## amorphous-phase InGaZnO4, O atom (bonded to 1 In, 1 Ga and 1 Zn; 3.92 Å from the defect) at interstitial H (charge -1; as H on metal; nearest metals Ga at 1.6 Å, Zn at 1.8 Å, Ga at 2.9 Å, In at 3.0 Å and Ga at 3.2 Å)
r²SCAN results
remark: such values missed their lab check; a learned potential made the glass; usually not the lowest form at this charge
quadrupole coupling C_Q of ¹⁷O: 5.64 MHz
field-gradient asymmetry η: 0.70